Q: What does DFT-r2SCAN give for Na2Rb2SeTe [P4mm, no. 99]?
A: The static k value is 8.0.

Task: estimate the DFT-PBEsol result for Cs3RbPd2Te2Se2 [P1] (remark: doubtful).
Answer: static k value 10.9

Task: estimate the DFT-r2SCAN result for LuNaSb2O6 [R3, no. 146] (using the NaLuBi2O6 cell parameters).
Answer: static k value 16.2

Q: What does DFT-PBEsol give for Mg3Zn4O7 [R3m] (+3% biaxial strain in the (0001) plane) (remark: doubtful)?
A: The static k value is 8.9.

Q: What does DFT-PBEsol give for Bi2CaSrO6 [R3, no. 146] (-2.25% biaxial strain parallel to (10-10))?
A: The static k value is 20.9.

Q: What does DFT-PBEsol give for K2AlTlTe4 [I-42m] (remark: doubtful)?
A: The static k value is 13.6.

Task: estimate the DFT-PBEsol result for KRbAl2O4 [I-4].
Answer: static k value 9.5

Task: estimate the DFT-PBEsol result for Mg6ZnO7 [I4/mmm].
Answer: static k value 11.4

Task: estimate the DFT-r2SCAN result for NbTaMg4N6 [Cm, no. 8] (pressure: 10 GPa).
Answer: static k value 24.5

Task: estimate the DFT-PBEsol result for BeCsSb [P-6m2, no. 187] (remark: doubtful).
Answer: static k value 11.0

Task: estimate the r²SCAN+D3(BJ)-ATM result for pirquitasite (silver zinc tin sulfide) [I-4, no. 82] (remark: doubtful).
Answer: static k value 9.5

Task: estimate the DFT-PBEsol result for ZnPbSrO2ICl [Cm, no. 8].
Answer: static k value 15.2

Q: What does DFT-r2SCAN give for Cs2RbIrH6 [Fm-3m]?
A: The static k value is 8.1.

Task: estimate the DFT-PBEsol result for MgCdS2 [Pmn21, no. 31].
Answer: static k value 8.0

Q: What does DFT-PBEsol give for BiLaNa2Te4 [P2/m, no. 10]?
A: The static k value is 27.0.

Task: estimate the DFT-PBEsol result for ScIn2AsS3 [Cm, no. 8] (remark: doubtful).
Answer: static k value 11.4

Q: What does DFT-PBEsol give for yttrium tantalate [Cmc21, no. 36]?
A: The static k value is 28.7.

Task: estimate the DFT-r2SCAN result for Li2GeF6 [P-31m].
Answer: static k value 6.8

Task: estimate the DFT-r2SCAN result for ZnBeGe2N4 [I-4, no. 82] (pressure: 1.5 GPa).
Answer: static k value 9.6

Q: What does DFT-PBEsol give for Mg2SnSiAs4 [I-4] (remark: doubtful)?
A: The static k value is 13.5.

Task: estimate the DFT-PBEsol result for gallium(III) selenide [I41md, no. 109] (+2.4% biaxial strain parallel to (001)).
Answer: static k value 8.8

Task: estimate the DFT-PBEsol result for K2SiCl6 [Fm-3m, no. 225] (using the Rb2SiCl6 cell parameters).
Answer: static k value 10.0

Q: What does DFT-PBEsol give for ZnCd3S4 [R3m, no. 160] (remark: doubtful)?
A: The static k value is 9.9.

In the lab, Mg2SiO4 (olivine, Pnma) shows a static permittivity of 6.
Q: What does DFT-r2SCAN give for magnesium orthosilicate [Fd-3m, no. 227]?
A: The static k value is 7.5.